Computed values

PBEsol run on diffusion of the pair of substitutional As and a vacancy on Si sites along the Σ3 (112)[1-10] symmetric tilt grain boundary in diamond-cubic Si, net charge 0 e (remark: not checked against measurements) finished: E_seg vs. the same defect in bulk Si (negative = bound) = -0.66 eV